First-principles data

Formula; Space group; Theory; Remark; Result
AgRbO; I4/mmm, tetragonal; r2SCAN meta-GGA; -; "highest phonon frequency 542 cm-1; highest longitudinal phonon frequency at gamma 542 cm-1; mean phonon frequency 187 cm-1; Debye temperature of the mean phonon frequency 359 K; widest phonon gap 155 cm-1; zero point energy 34.8 meV/atom"
nickel perchlorate; R-3, rhombohedral; r²SCAN+rVV10; -; "highest phonon frequency 1313 cm-1; mean phonon frequency 505 cm-1; Debye temperature of the mean phonon frequency 969 K; widest phonon gap 277 cm-1; zero point energy 94.0 meV/atom; isochoric specific heat at 298 K 0.680 J/(g K)"
HgCu2SiSe2S2; Fmm2, orthorhombic; r2SCAN meta-GGA; -; "highest phonon frequency 493 cm-1; highest longitudinal phonon frequency at gamma 493 cm-1; mean phonon frequency 186 cm-1; Debye temperature of the mean phonon frequency 357 K; widest phonon gap 73 cm-1; zero point energy 34.7 meV/atom"
Zn2GaCr3Se8; R-3m; r2SCAN meta-GGA; -; "highest phonon frequency 294 cm-1; highest longitudinal phonon frequency at gamma 294 cm-1; mean phonon frequency 171 cm-1; Debye temperature of the mean phonon frequency 328 K; widest phonon gap 0 cm-1; zero point energy 31.8 meV/atom"
laurionite-type lead hydroxyiodide; -; r2SCAN meta-GGA; -; "highest phonon frequency 3724 cm-1; highest longitudinal phonon frequency at gamma 3724 cm-1; mean phonon frequency 515 cm-1; Debye temperature of the mean phonon frequency 988 K; widest phonon gap 3031 cm-1; zero point energy 95.8 meV/atom"
C6H4CuN6O2; P21/m, monoclinic; r²SCAN+rVV10; -; "highest phonon frequency 3244 cm-1; mean phonon frequency 925 cm-1; Debye temperature of the mean phonon frequency 1774 K; widest phonon gap 1577 cm-1; zero point energy 172.0 meV/atom; isochoric specific heat at 298 K 0.807 J/(g K)"
ordered HgTe0.8Se0.2; R3m, rhombohedral; r²SCAN+rVV10; may be too low, without LO-TO splitting; highest phonon frequency 163 cm-1
strontium gallium tantalate; C2/m, monoclinic; r2SCAN meta-GGA; -; "highest phonon frequency 854 cm-1; mean phonon frequency 320 cm-1; Debye temperature of the mean phonon frequency 613 K; widest phonon gap 90 cm-1; zero point energy 59.5 meV/atom; isochoric specific heat at 298 K 0.382 J/(g K)"